Relaxed structures from a DFT study of Mo substituting for Al at the coincidence interface of NiAl(110) with O-terminated α-quartz SiO2(0001)

They can include metastable forms and reference structures, such as a clean host or a free molecule. Learned potentials proposed many of the starting structures, and made any amorphous part.

A periodic cell (Al91MoNi92O96Si40, net moment 2.7 μB), relaxed in r2SCAN with the first 54 atoms held:
320
Lattice="8.5906 0 0 0 20.2483 0 -0.2055 -1.1179 22.9978" pbc="T T T"
Al 0.323 1.729 0.011
Al 5.979 9.548 0.025
Al 0.394 13.598 -0.001
Ni 4.376 11.595 0.145
Ni 4.623 15.631 0.084
Ni 7.573 15.771 0.084
Al 6.074 5.73 0.183
Ni 1.766 19.882 0.2
Ni 4.412 19.917 0.238
Ni 7.407 20.069 0.189
Ni 7.306 3.6 0.286
Ni 2.131 4.267 0.263
Ni 1.568 7.398 0.301
Ni 7.726 11.599 0.334
Ni 4.506 3.777 0.377
Ni 7.671 7.635 0.387
Ni 3.167 9.546 0.438
Ni 1.755 11.624 0.533
O 2.204 10.683 20.132
Si 1.721 12.199 20.113
Si 6.151 -0.818 20.418
Si 1.805 7.101 20.401
Si 5.924 9.851 20.381
Si 6.051 14.707 20.443
Si 1.688 17.089 20.406
Si 5.831 4.633 20.533
Si 1.35 2.234 20.606
O 5.475 0.411 21.19
O 1.165 8.38 21.202
O 6.087 8.532 21.294
O 2.344 15.921 21.348
O 1.01 3.581 21.419
O 5.422 11.062 21.354
O 6.557 13.489 21.383
O 5.229 15.69 21.448
O 6.41 18.176 21.432
O 2.326 6.003 21.451
Al 2.36 9.73 21.535
O 0.728 17.831 21.503
O 6.87 3.853 21.569
O 1.46 12.817 21.64
O 1.416 0.973 21.668
O 4.889 5.296 21.715
Al -0.101 4.444 22.546
Al 3.287 5 22.596
Al 5.874 12.322 22.563
Al 5.809 16.915 22.613
Al 5.644 0.659 22.918
Al 0.334 8.46 22.94
Al 3.006 16.685 22.894
Al 0.069 16.781 22.876
Al 2.833 0.674 22.972
Al 2.891 12.56 22.989
Ni 1.487 14.754 22.977
Ni 4.698 13.731 1.823
Ni 4.66 17.791 1.839
Ni 7.374 17.811 1.772
Ni 7.425 13.735 1.917
Al 3.175 15.743 1.942
Ni 1.736 17.766 1.903
Ni 7.422 1.647 2.004
Al 0.361 3.652 2.034
Al 0.327 15.733 1.968
Al 6.057 15.758 1.977
Al 0.268 19.819 2.046
Ni 1.72 1.556 2.064
Ni 4.566 1.607 2.074
Ni 7.553 5.649 2.064
Ni 4.496 5.671 2.064
Al 6.009 7.647 2.083
Al 3.198 7.733 2.053
Ni 7.479 9.663 2.056
Al 6.046 11.709 2.067
Ni 1.757 13.705 2.097
Al 3.123 19.811 2.122
Al 6.002 19.861 2.06
Al 6.001 3.657 2.202
Ni 1.765 5.7 2.18
Ni 4.723 9.706 2.188
Al 3.269 11.685 2.249
Al 3.114 3.591 2.252
Al 0.368 7.696 2.264
Ni 1.687 9.717 2.309
Al 0.282 11.716 2.317
Al 0.269 17.764 3.919
Al 3.183 17.766 3.941
Al 6.03 13.743 4.046
Ni 1.75 15.742 3.954
Ni 7.455 15.748 4.001
Ni 4.62 15.767 3.982
Al 6.037 17.782 3.963
Al 0.279 1.586 4.089
Al 3.138 1.576 4.133
Al 6.034 1.587 4.105
Ni 7.49 3.608 4.113
Al 0.307 5.637 4.136
Al 6.037 5.63 4.104
Ni 4.611 7.648 4.074
Ni 7.44 7.644 4.107
Al 0.295 13.745 4.11
Al 3.219 13.74 4.079
Ni 1.685 19.803 4.074
Ni 4.599 19.797 4.061
Ni 7.457 19.804 4.066
Ni 1.677 3.609 4.18
Ni 4.593 3.605 4.17
Al 3.162 5.637 4.162
Ni 1.79 7.676 4.162
Al 0.284 9.695 4.214
Al 3.211 9.689 4.191
Al 6.068 9.683 4.159
Ni 1.774 11.711 4.236
Ni 4.663 11.705 4.215
Ni 7.422 11.739 4.218
Ni 1.72 17.787 5.885
Al 0.355 15.74 6.042
Al 3.137 15.749 6.033
Al 6.032 15.751 6.046
Ni 4.569 17.787 5.998
Ni 7.49 17.753 5.983
Ni 4.604 1.591 6.128
Ni 4.627 5.597 6.137
Ni 7.488 5.637 6.149
Al 6.037 7.644 6.135
Al 3.197 7.656 6.131
Al 0.293 19.801 6.112
Al 3.134 19.814 6.077
Al 6.031 19.8 6.079
Ni 1.681 1.578 6.176
Ni 7.475 1.567 6.163
Al 0.297 3.616 6.22
Al 3.123 3.604 6.167
Al 6.066 3.592 6.184
Ni 1.688 5.658 6.154
Al 0.301 7.673 6.162
Ni 1.745 9.704 6.21
Ni 4.634 9.677 6.205
Ni 7.463 9.688 6.181
Al 0.297 11.716 6.24
Al 3.206 11.709 6.215
Al 6.05 11.733 6.241
Ni 1.767 13.708 6.15
Ni 4.611 13.737 6.157
Ni 7.463 13.742 6.173
Ni 4.487 15.784 8.029
Ni 7.588 15.754 8.026
Al 0.354 17.769 7.958
Al 3.08 17.789 7.957
Al 6.031 17.753 7.96
Al 6.036 1.528 8.149
Al 3.15 1.578 8.1
Al 3.136 5.629 8.071
Al 6.076 5.62 8.117
Ni 4.589 7.65 8.125
Ni 1.802 7.679 8.104
Ni 4.549 19.778 8.051
Ni 7.464 19.784 8.131
Al 0.281 1.575 8.222
Ni 4.542 3.601 8.157
Ni 7.438 7.675 8.157
Al 0.293 9.685 8.199
Al 3.191 9.678 8.179
Al 6.064 9.69 8.165
Al 0.363 13.721 8.156
Al 3.215 13.719 8.2
Al 5.964 13.824 8.237
Ni 1.725 19.829 8.221
Ni 1.72 3.619 8.316
Ni 7.54 3.617 8.281
Al 0.273 5.687 8.251
Ni 1.796 11.716 8.265
Ni 4.631 11.701 8.262
Ni 7.398 11.761 8.348
Ni 1.779 15.7 8.286
Ni 6.073 15.822 9.848
Ni 4.552 17.738 9.76
Ni 7.462 17.813 9.792
Ni 4.57 5.723 9.932
Ni 7.494 13.797 9.946
Ni 4.547 1.549 9.991
Ni 1.824 5.647 9.996
Ni 4.664 9.664 10.012
Ni 1.681 17.794 9.954
Ni 1.82 1.563 10.052
Ni 7.402 1.588 10.119
Al 5.996 3.535 10.106
Ni 0.387 7.63 10.057
Ni 7.451 9.586 10.087
Ni 1.728 9.709 10.054
Ni 1.79 13.648 10.108
Ni 7.343 5.605 10.206
Al 6.031 7.683 10.209
Ni 5.915 19.711 10.171
Al 0.14 -0.419 10.333
Al 0.304 11.743 10.326
Al 0.239 15.851 10.317
Al 3.146 7.706 10.44
Al 3.256 11.624 10.354
Al 3.29 15.804 10.353
Al 3.296 19.72 10.441
Al 3.246 3.628 10.506
Al 0.373 3.586 10.591
Al 6.043 11.726 10.571
O 4.574 12.352 11.629
O 7.639 11.281 11.698
O 3.159 14.54 11.658
Al 5.996 17.491 11.663
O 0.196 15.336 12.025
Al 5.501 0.875 12.101
Mo 5.345 5.344 12.067
O 7.282 5.98 12.212
Al 1.011 8.061 12.22
Al 1.364 18.352 12.178
O 0.319 -0.441 12.306
O 3.503 4.096 12.28
O 0.579 4.186 12.29
O 2.836 7.926 12.334
O 2.916 19.196 12.528
O 7.085 1.409 12.63
Si 3.956 13.517 12.655
O 4.611 17.162 12.705
O 7.231 17.373 12.889
O 0.494 9.434 13.113
O 4.4 1.704 13.15
Si 8.396 5.279 13.151
Si 8.169 10.732 13.184
Si 8.211 16.18 13.239
O 5.107 6.867 13.285
Si 8.262 0.634 13.37
Si 4.022 18.429 13.44
Si 3.957 3.16 13.533
O 5.143 14.283 13.474
Si 3.89 7.825 13.592
O 0.738 6.618 13.703
O 2.975 12.726 13.713
O 0.99 17.234 13.682
O 5.232 19.52 13.727
O 0.422 11.975 13.81
O 0.757 1.686 13.93
O 5.216 4.128 14.03
O 4.442 9.29 14.011
O 6.838 10.413 14.018
O 7.57 15.189 14.356
O 7.719 4.685 14.511
O 7.655 -0.196 14.644
O 2.874 3.073 14.721
Si 1.772 12.187 14.688
O 3.053 7.19 14.828
Si 6.091 14.605 14.766
O 3.287 17.949 14.806
Si 5.734 9.672 14.909
Si 6.153 -0.574 15.093
Si 1.817 17.382 15.138
Si 1.682 2.085 15.186
Si 6.292 4.422 15.23
Si 1.515 6.941 15.186
O 2.039 10.776 15.46
O 6.313 8.333 15.619
O 6.249 13.209 15.555
O 1.74 15.901 15.683
O 2.184 0.686 15.818
O 1.516 13.298 15.833
O 5.442 15.708 15.767
O 0.973 8.307 15.857
O 6.104 18.283 15.873
O 5.486 0.609 15.952
O 5.299 10.736 16.029
O 1.406 5.64 16.115
O 5.833 5.716 16.06
O 1.141 18.463 16.108
O 6.307 3.119 16.163
O 0.929 2.971 16.318
Si 1.55 9.678 16.561
Si 6.06 7.179 16.718
Si 5.731 12.15 16.663
Si 1.572 14.652 16.691
Si 5.747 16.968 16.743
Si 1.699 -0.446 16.861
Si 5.703 1.848 16.957
Si 1.226 4.358 17.097
O 4.391 12.668 17.387
O 2.832 9.288 17.455
O 0.354 10.27 17.479
O 0.195 14.791 17.526
O 4.273 2.226 17.615
O 7.392 7.079 17.64
O 4.761 7.513 17.605
O 2.867 14.741 17.646
O 4.399 17.208 17.614
O 2.986 -0.809 17.749
O 0.46 0.109 17.706
O 6.925 11.959 17.713
O 7.052 16.735 17.672
O 2.567 4.208 18.021
O -0.121 4.642 17.954
O 6.751 1.415 18.084
Si 3.839 13.739 18.45
Si 3.862 8.557 18.451
Si 8.051 11.143 18.515
Si 8.141 15.899 18.521
Si 3.871 18.391 18.598
Si 3.604 3.17 18.741
Si 7.95 5.991 18.691
Si 8.04 0.755 18.772
O 0.805 16.75 19.088
O 4.815 9.614 19.206
O 0.374 12.284 19.232
O 5.107 14.423 19.16
O 5.211 19.065 19.155
O 0.652 6.563 19.435
O 0.181 1.96 19.546
O 4.843 3.886 19.51
O 3.048 7.695 19.559
O 7.332 10.213 19.628
O 2.933 13.097 19.593
O 6.74 5.654 19.702
O 7.596 -0.401 19.797
O 2.768 2.315 19.827
O 7.416 15.315 19.828
O 2.959 17.913 19.836

A slab (Al91MoNi92O96Si40, net moment 3.8 μB), relaxed in r2SCAN with the first 54 atoms held:
320
Lattice="8.5906 0 0 0 20.2483 0 0 0 36.5" pbc="T T F"
Si 1.721 12.199 15.049
O 2.204 10.683 15.067
Si 1.805 7.101 15.336
Si 5.924 9.851 15.316
Si 1.688 17.089 15.341
Si 6.051 14.707 15.378
Si 6.151 19.43 15.353
Si 1.35 2.234 15.541
Si 5.831 4.633 15.468
O 5.475 0.411 16.125
O 1.165 8.38 16.137
O 6.087 8.532 16.229
O 5.422 11.062 16.289
O 6.557 13.489 16.318
O 2.344 15.921 16.283
O 1.01 3.581 16.354
O 2.326 6.003 16.386
O 5.229 15.69 16.383
O 0.728 17.831 16.438
O 6.41 18.176 16.367
O 6.87 3.853 16.504
Al 2.36 9.73 16.47
O 1.416 0.973 16.603
O 4.889 5.296 16.65
O 1.46 12.817 16.575
Al 8.49 4.444 17.481
Al 3.287 5 17.531
Al 5.874 12.322 17.498
Al 5.809 16.915 17.548
Al 3.006 16.685 17.829
Al 0.069 16.781 17.811
Al 0.117 0.612 17.944
Al 2.833 0.674 17.907
Al 5.644 0.659 17.853
Al 0.334 8.46 17.875
Al 0.188 12.48 17.932
Al 2.891 12.56 17.924
Ni 1.487 14.754 17.912
Al 5.774 8.43 17.958
Ni 4.417 14.513 18.017
Ni 7.367 14.653 18.017
Al 5.869 4.613 18.116
Ni 4.17 10.477 18.078
Ni 1.561 18.764 18.133
Ni 7.201 18.951 18.122
Ni 7.101 2.482 18.219
Ni 1.925 3.15 18.195
Ni 1.363 6.28 18.234
Ni 4.206 18.799 18.171
Ni 4.3 2.659 18.31
Ni 7.466 6.517 18.319
Ni 7.521 10.481 18.267
Ni 2.962 8.428 18.371
Ni 1.549 10.507 18.466
O 3.62 18.617 6.502
O 4.515 12.816 6.594
O 8.095 16.003 6.607
O 0.291 10.148 6.721
O 0.009 0.394 6.844
O 4.614 2.853 6.846
O 8.557 5.292 6.85
O 4.347 7.27 6.869
O 5.252 11.876 7.679
O 0.923 4.362 7.765
O 5.015 16.923 7.787
O 0.912 19.725 7.817
O 5.273 1.829 7.908
O 0.965 9.303 7.919
Si 3.85 18.122 8.015
O 5.217 6.63 8.067
Si 4.05 12.87 8.143
Si 7.528 16.322 8.05
Si 8.335 10.337 8.232
O 6.294 17.475 8.17
Si 8.288 0.369 8.43
Si 4.067 2.819 8.366
Si 8.297 5.2 8.44
Si 3.971 7.627 8.401
O 2.629 12.288 8.58
O 6.916 9.771 8.678
O 6.963 14.954 8.744
O 2.582 17.402 8.698
O 2.621 2.279 8.757
O 7.056 4.423 9.071
O 2.669 7.039 9.106
O 4.365 9.04 9.065
O 0.115 11.643 9.105
O 4.423 14.101 9.106
O 8.555 17.044 9.09
O 4.405 19.228 9.069
O 7.017 19.918 9.059
O 0.128 1.601 9.386
O 4.447 3.98 9.424
O 0.093 6.423 9.422
Si 5.734 9.573 9.749
Si 1.529 12.128 9.747
Si 5.807 14.618 9.796
Si 1.384 17.335 9.763
Si 5.695 19.638 9.929
Si 1.565 2.075 9.953
Si 5.846 4.386 10.13
Si 1.427 6.998 10.13
O 5.403 10.953 10.512
O 1.347 13.518 10.524
O 1.289 18.725 10.611
O 5.352 0.792 10.682
O 1.102 8.477 10.688
O 5.469 15.914 10.69
O 1.328 3.461 10.762
O 5.669 5.838 10.815
O 6.234 8.461 10.813
O 2.007 10.987 10.79
O 6.305 13.432 10.781
O 1.714 16.149 10.815
O 2.147 0.959 10.963
O 5.999 18.516 11.059
O 6.157 3.275 11.268
O 1.823 5.999 11.357
Si 1.655 9.666 11.636
Si 5.829 12.111 11.556
Si 1.589 14.736 11.551
Si 6.063 7.13 11.69
Si 5.787 17.074 11.747
Si 1.778 19.814 11.689
Si 5.725 1.824 11.849
Si 1.516 4.524 11.954
O 3.014 9.156 12.33
O 2.978 14.536 12.371
O 7.461 6.892 12.469
O 7.065 11.631 12.46
O 4.531 12.42 12.477
O 0.286 14.747 12.534
O 3.07 19.316 12.513
O 7.15 16.767 12.577
O 4.381 2.006 12.743
O 0.518 10.003 12.728
O 4.487 17.105 12.73
O 0.58 20.116 12.729
O 6.929 1.28 12.767
O 0.125 4.592 12.815
O 4.872 7.338 12.763
O 2.749 4.113 12.926
Si 3.886 13.625 13.338
Si 3.948 8.472 13.431
Si 8.174 15.882 13.443
Si 8.122 11.023 13.493
Si 3.876 18.369 13.533
Si 8.121 0.66 13.641
Si 8.047 5.869 13.561
Si 3.683 3.058 13.72
O 0.822 16.734 14.042
O 4.851 9.607 14.132
O 5.102 14.36 14.113
O 5.176 19.108 14.118
O 0.359 12.251 14.18
O 0.23 1.899 14.435
O 0.664 6.548 14.374
O 4.874 3.826 14.499
O 2.901 13.115 14.5
O 6.825 5.526 14.576
O 3.068 7.731 14.569
O 7.354 10.219 14.66
O 7.587 19.859 14.744
O 2.796 2.309 14.84
O 7.402 15.331 14.755
O 2.925 17.975 14.787
Ni 7.178 16.689 19.722
Ni 4.482 12.614 19.764
Ni 7.212 12.616 19.823
Ni 1.525 16.651 19.849
Ni 4.453 16.678 19.782
Ni 7.22 0.535 19.923
Al 0.121 14.62 19.904
Al 2.965 14.636 19.873
Al 5.851 14.645 19.901
Ni 1.517 0.436 19.989
Ni 4.36 0.494 19.99
Al 0.159 2.539 19.959
Ni 7.343 4.53 20.018
Ni 4.296 4.555 20.012
Al 5.81 6.529 20.038
Al 2.989 6.613 20.008
Ni 7.272 8.547 20.002
Al 5.836 10.588 19.981
Ni 1.553 12.591 20.021
Al 0.061 18.698 19.988
Al 5.802 18.742 19.992
Al 5.795 2.546 20.126
Ni 1.556 4.577 20.139
Ni 4.517 8.578 20.132
Al 2.921 18.688 20.06
Al 2.911 2.479 20.176
Al 0.157 6.572 20.218
Ni 1.48 8.595 20.247
Al 0.076 10.595 20.238
Al 3.062 10.558 20.168
Ni 1.547 14.632 21.889
Ni 7.241 14.644 21.924
Ni 4.417 14.659 21.898
Al 0.068 16.654 21.901
Al 2.977 16.654 21.907
Al 5.836 16.672 21.915
Al 0.069 0.471 21.997
Al 2.954 0.458 22.045
Al 5.824 0.473 22.017
Ni 7.282 2.498 22.02
Al 0.078 12.639 22.012
Al 3.022 12.634 21.993
Al 5.82 12.635 21.95
Ni 1.487 18.68 22.017
Ni 4.411 18.675 22.002
Ni 7.241 18.689 22.016
Ni 1.483 2.493 22.095
Ni 4.39 2.499 22.084
Al 0.103 4.527 22.11
Al 2.964 4.531 22.116
Al 5.829 4.522 22.06
Ni 4.409 6.539 22.055
Ni 7.23 6.525 22.096
Ni 1.587 6.56 22.138
Al 2.998 8.571 22.135
Al 5.865 8.561 22.111
Ni 1.572 10.613 22.134
Ni 4.458 10.595 22.111
Ni 7.202 10.621 22.109
Al 0.077 8.574 22.159
Al 2.972 14.645 23.949
Ni 1.538 16.662 23.906
Ni 1.504 0.489 24.022
Ni 4.421 0.479 24.049
Ni 7.237 0.473 24.05
Ni 1.563 12.61 24.025
Ni 7.216 12.63 24.035
Al 0.105 14.642 23.951
Al 5.82 14.658 23.959
Ni 4.406 16.686 23.985
Ni 7.234 16.669 24.008
Al 0.086 18.691 24.021
Al 2.957 18.697 24.006
Al 0.077 2.517 24.101
Al 2.96 2.505 24.093
Al 5.84 2.493 24.093
Ni 1.529 4.547 24.142
Ni 4.42 4.508 24.113
Ni 7.244 4.536 24.137
Al 2.999 6.548 24.143
Al 5.821 6.54 24.144
Al 0.095 6.553 24.128
Ni 4.421 8.565 24.139
Al 0.094 10.603 24.098
Al 2.989 10.598 24.106
Al 5.839 10.604 24.128
Ni 4.425 12.62 24.085
Al 5.821 18.694 24.053
Ni 1.535 8.579 24.162
Ni 7.264 8.568 24.164
Ni 7.273 14.671 25.946
Al 0.174 16.654 25.931
Al 0.114 0.481 26.014
Al 2.937 0.485 25.997
Al 0.092 12.63 25.989
Ni 1.547 14.619 25.977
Ni 4.369 14.685 25.953
Al 2.915 16.666 25.966
Ni 1.537 18.705 26.034
Ni 4.323 18.693 26.041
Al 5.83 0.412 26.146
Ni 1.53 2.515 26.111
Ni 4.419 2.475 26.13
Ni 7.238 2.487 26.129
Al 2.983 4.52 26.123
Ni 1.563 6.561 26.118
Al 2.989 8.592 26.136
Al 5.821 8.583 26.149
Ni 1.53 10.602 26.1
Ni 4.412 10.611 26.093
Ni 7.264 10.609 26.11
Al 3 12.624 26.104
Al 5.787 16.688 26.105
Ni 7.303 18.665 26.052
Al 0.094 4.55 26.155
Al 5.818 4.508 26.177
Ni 4.398 6.562 26.209
Ni 7.236 6.559 26.151
Al 0.107 8.554 26.193
Al 5.781 12.702 26.202
Ni 1.554 0.459 27.945
Ni 1.485 12.645 27.922
Ni 7.351 12.613 27.94
Ni 7.451 16.671 27.864
Ni 4.216 0.434 27.972
Ni 7.418 0.464 27.986
Ni 1.561 4.496 28.028
Ni 5.874 14.753 27.958
Ni 4.2 16.598 27.953
Ni 1.492 16.652 28.03
Ni 7.262 4.538 28.104
Ni 4.357 4.605 28.121
Ni 0.145 6.514 28.092
Ni 7.235 8.643 28.102
Ni 1.592 8.668 28.092
Ni 4.39 8.673 28.079
Al 0.067 14.593 28.053
Al 3 14.574 28.072
Ni 5.794 18.621 28.059
Al 0.109 18.727 28.1
Al 0.098 2.501 28.215
Al 2.988 2.514 28.219
Al 0.116 10.66 28.218
Al 2.968 10.699 28.163
Al 5.85 10.654 28.161
Al 2.993 18.638 28.177
Mo 5.825 2.395 28.324
Al 2.865 6.607 28.259
Al 5.893 6.632 28.272
Al 5.866 16.736 29.574
Al 5.817 0.064 29.665
Al 0.132 8.027 29.795
Al 5.82 4.315 29.995
Al 0.003 16.646 29.959

A slab (Al91MoNi92O96Si40, net moment 2 μB), relaxed in r2SCAN with the first 54 atoms held:
320
Lattice="8.5906 0 0 0 20.2483 0 0 0 36.5" pbc="T T F"
Si 1.721 12.199 15.049
O 2.204 10.683 15.067
Si 1.805 7.101 15.336
Si 5.924 9.851 15.316
Si 1.688 17.089 15.341
Si 6.051 14.707 15.378
Si 6.151 19.43 15.353
Si 1.35 2.234 15.541
Si 5.831 4.633 15.468
O 5.475 0.411 16.125
O 1.165 8.38 16.137
O 6.087 8.532 16.229
O 5.422 11.062 16.289
O 6.557 13.489 16.318
O 2.344 15.921 16.283
O 1.01 3.581 16.354
O 2.326 6.003 16.386
O 5.229 15.69 16.383
O 0.728 17.831 16.438
O 6.41 18.176 16.367
O 6.87 3.853 16.504
Al 2.36 9.73 16.47
O 1.416 0.973 16.603
O 4.889 5.296 16.65
O 1.46 12.817 16.575
Al 8.49 4.444 17.481
Al 3.287 5 17.531
Al 5.874 12.322 17.498
Al 5.809 16.915 17.548
Al 3.006 16.685 17.829
Al 0.069 16.781 17.811
Al 0.117 0.612 17.944
Al 2.833 0.674 17.907
Al 5.644 0.659 17.853
Al 0.334 8.46 17.875
Al 0.188 12.48 17.932
Al 2.891 12.56 17.924
Ni 1.487 14.754 17.912
Al 5.774 8.43 17.958
Ni 4.417 14.513 18.017
Ni 7.367 14.653 18.017
Al 5.869 4.613 18.116
Ni 4.17 10.477 18.078
Ni 1.561 18.764 18.133
Ni 7.201 18.951 18.122
Ni 7.101 2.482 18.219
Ni 1.925 3.15 18.195
Ni 1.363 6.28 18.234
Ni 4.206 18.799 18.171
Ni 4.3 2.659 18.31
Ni 7.466 6.517 18.319
Ni 7.521 10.481 18.267
Ni 2.962 8.428 18.371
Ni 1.549 10.507 18.466
O 3.62 18.617 6.503
O 4.515 12.817 6.594
O 8.094 16.005 6.605
O 0.291 10.148 6.721
O 0.008 0.395 6.843
O 4.614 2.853 6.846
O 8.557 5.292 6.849
O 4.348 7.27 6.87
O 5.252 11.876 7.678
O 0.922 4.362 7.765
O 5.014 16.924 7.787
O 0.911 19.725 7.815
O 5.273 1.829 7.908
O 0.966 9.304 7.918
Si 7.527 16.323 8.049
Si 3.849 18.122 8.016
O 5.218 6.63 8.069
Si 4.05 12.868 8.143
Si 8.336 10.337 8.232
O 6.293 17.476 8.17
Si 8.287 0.37 8.429
Si 4.067 2.82 8.366
Si 8.297 5.2 8.44
Si 3.971 7.627 8.402
O 2.629 12.286 8.579
O 6.917 9.77 8.678
O 6.962 14.954 8.742
O 2.58 17.402 8.699
O 2.621 2.279 8.757
O 7.056 4.423 9.072
O 2.669 7.04 9.105
O 4.365 9.041 9.065
O 0.115 11.643 9.105
O 4.424 14.098 9.108
O 8.553 17.044 9.09
O 4.404 19.228 9.07
O 7.016 19.92 9.058
O 0.129 1.601 9.385
O 4.447 3.98 9.424
O 0.093 6.423 9.421
Si 5.734 9.573 9.749
Si 1.529 12.128 9.747
Si 5.808 14.618 9.796
Si 1.383 17.335 9.763
Si 5.695 19.638 9.929
Si 1.565 2.074 9.953
Si 5.846 4.386 10.13
Si 1.427 6.998 10.13
O 5.403 10.954 10.512
O 1.348 13.518 10.524
O 1.287 18.725 10.61
O 5.352 0.792 10.682
O 1.102 8.477 10.688
O 5.47 15.913 10.691
O 1.328 3.461 10.762
O 5.669 5.838 10.815
O 6.233 8.461 10.814
O 2.006 10.987 10.791
O 6.308 13.432 10.78
O 1.713 16.149 10.815
O 2.147 0.959 10.963
O 6 18.515 11.057
O 6.157 3.275 11.268
O 1.823 5.999 11.357
Si 1.655 9.666 11.636
Si 5.829 12.111 11.555
Si 1.589 14.736 11.551
Si 6.063 7.13 11.69
Si 5.788 17.074 11.746
Si 1.777 19.813 11.689
Si 5.725 1.824 11.849
Si 1.516 4.524 11.953
O 3.014 9.156 12.329
O 2.977 14.537 12.372
O 7.461 6.893 12.469
O 7.064 11.63 12.46
O 4.532 12.422 12.476
O 0.285 14.746 12.534
O 3.07 19.315 12.512
O 7.151 16.767 12.577
O 4.381 2.007 12.743
O 0.518 10.002 12.729
O 4.487 17.106 12.73
O 0.58 20.116 12.729
O 6.928 1.28 12.767
O 0.125 4.592 12.814
O 4.872 7.338 12.764
O 2.749 4.113 12.926
Si 3.886 13.626 13.338
Si 3.948 8.472 13.431
Si 8.174 15.881 13.443
Si 8.122 11.023 13.493
Si 3.876 18.369 13.533
Si 8.121 0.66 13.641
Si 8.047 5.869 13.561
Si 3.682 3.058 13.72
O 0.822 16.733 14.042
O 4.851 9.607 14.132
O 5.101 14.361 14.114
O 5.176 19.108 14.118
O 0.359 12.251 14.18
O 0.23 1.9 14.435
O 0.664 6.548 14.374
O 4.874 3.826 14.5
O 2.901 13.115 14.499
O 6.825 5.526 14.576
O 3.068 7.731 14.569
O 7.354 10.218 14.66
O 7.587 19.859 14.744
O 2.796 2.309 14.84
O 7.402 15.331 14.755
O 2.925 17.975 14.787
Ni 7.176 16.693 19.721
Ni 4.483 12.612 19.765
Ni 7.211 12.614 19.826
Ni 1.526 16.653 19.85
Ni 4.456 16.68 19.782
Ni 7.219 0.535 19.927
Al 0.116 14.623 19.901
Al 2.969 14.637 19.869
Al 5.851 14.645 19.9
Ni 1.518 0.438 19.989
Ni 4.362 0.498 19.991
Al 0.159 2.541 19.962
Ni 7.338 4.527 20.028
Ni 4.3 4.554 20.018
Al 5.812 6.529 20.04
Al 2.99 6.612 20.008
Ni 7.273 8.549 19.999
Al 5.836 10.588 19.979
Ni 1.552 12.596 20.015
Al 0.06 18.702 19.984
Al 5.799 18.746 19.992
Al 5.795 2.548 20.131
Ni 1.556 4.578 20.14
Ni 4.518 8.58 20.13
Al 2.924 18.692 20.058
Al 2.912 2.482 20.177
Al 0.156 6.57 20.218
Ni 1.479 8.593 20.246
Al 0.078 10.595 20.235
Al 3.061 10.556 20.165
Ni 1.547 14.636 21.872
Ni 7.233 14.646 21.922
Ni 4.423 14.657 21.895
Al 0.061 16.657 21.892
Al 2.984 16.659 21.904
Al 5.831 16.677 21.927
Al 0.077 0.479 22.002
Al 2.947 0.465 22.048
Al 5.824 0.479 22.026
Ni 7.283 2.502 22.032
Al 0.077 12.64 22.005
Al 3.023 12.633 21.983
Al 5.82 12.637 21.957
Ni 1.488 18.681 22.002
Ni 4.411 18.69 22.005
Ni 7.236 18.705 22.006
Ni 1.485 2.499 22.091
Ni 4.388 2.505 22.093
Al 0.105 4.531 22.119
Al 2.964 4.535 22.124
Al 5.83 4.525 22.072
Ni 4.408 6.541 22.053
Ni 7.232 6.526 22.097
Ni 1.587 6.56 22.139
Al 2.998 8.571 22.133
Al 5.865 8.562 22.105
Ni 1.573 10.611 22.131
Ni 4.456 10.595 22.104
Ni 7.203 10.621 22.103
Al 0.078 8.573 22.157
Al 0.114 14.64 23.927
Al 2.957 14.648 23.923
Ni 1.53 16.663 23.886
Ni 4.406 0.486 24.049
Ni 7.252 0.482 24.05
Ni 1.567 12.605 24.007
Ni 7.221 12.626 24.032
Al 5.818 14.66 23.991
Ni 4.399 16.684 24.019
Ni 7.24 16.661 24.015
Al 0.105 18.703 24.002
Al 2.936 18.709 23.995
Ni 1.51 0.513 24.05
Al 0.084 2.527 24.107
Al 2.956 2.514 24.098
Al 5.842 2.499 24.096
Ni 4.417 4.513 24.133
Al 0.102 6.558 24.13
Al 2.997 6.553 24.147
Al 5.82 6.55 24.139
Ni 4.421 8.575 24.13
Al 0.097 10.603 24.091
Al 2.988 10.599 24.103
Al 5.833 10.615 24.118
Ni 4.412 12.621 24.08
Al 5.824 18.685 24.071
Ni 7.25 4.545 24.161
Ni 1.53 4.551 24.156
Ni 1.538 8.582 24.165
Ni 7.26 8.581 24.151
Ni 4.261 14.696 25.949
Ni 7.371 14.675 25.949
Al 0.205 16.671 25.934
Al 0.113 12.616 25.979
Ni 1.542 14.613 25.96
Al 2.873 16.689 25.97
Ni 4.25 18.678 26.01
Ni 7.39 18.665 26.006
Al 5.831 0.4 26.102
Al 0.104 0.519 26.07
Al 2.953 0.51 26.061
Ni 1.536 2.526 26.113
Ni 4.411 2.491 26.111
Ni 7.245 2.51 26.117
Al 2.98 4.533 26.149
Ni 1.568 6.576 26.13
Ni 7.241 6.569 26.136
Al 2.994 8.601 26.139
Al 5.819 8.6 26.14
Ni 1.529 10.6 26.104
Ni 4.414 10.629 26.088
Ni 7.256 10.627 26.094
Al 2.986 12.611 26.112
Ni 1.532 18.758 26.058
Al 5.818 4.541 26.183
Al 0.105 4.563 26.188
Ni 4.399 6.573 26.201
Al 0.1 8.562 26.184
Al 5.775 12.748 26.194
Mo 5.802 16.629 26.184
Ni 5.816 18.592 27.816
Ni 1.475 12.648 27.935
Ni 7.37 12.637 27.913
Ni 5.847 14.845 27.882
Ni 7.551 16.729 27.901
Ni 1.563 0.514 28.004
Ni 4.369 0.507 28.043
Ni 7.273 0.524 28.044
Ni 4.115 16.637 27.996
Ni 1.573 4.508 28.066
Ni 0.118 6.494 28.104
Ni 1.571 8.656 28.089
Ni 4.392 8.69 28.075
Ni 7.238 8.677 28.089
Al 0.092 14.619 28.077
Al 2.957 14.588 28.097
Ni 1.518 16.719 28.11
Al 0.092 18.827 28.128
Al 0.111 2.508 28.225
Al 2.979 2.522 28.241
Al 5.819 2.485 28.168
Ni 7.247 4.516 28.155
Ni 4.369 4.605 28.171
Al 5.904 6.673 28.227
Al 0.107 10.671 28.217
Al 2.958 10.694 28.167
Al 5.85 10.684 28.15
Al 3.004 18.742 28.207
Al 2.881 6.609 28.273
Al 5.872 16.901 29.541
Al 5.836 19.864 29.704
Al 0.097 8.018 29.79
Al 5.828 4.571 30.005
Al 0.006 16.709 29.999
